We ran r2SCAN+U on Ca₂GeO₆V (P2₁/c) and found that its maximum local magnetic moment is 0.80 μB, its magnetisation μ0M is 0.11 T and its energy gain of the FM state over the most stable alternative spin configuration is 3 meV per magnetic atom.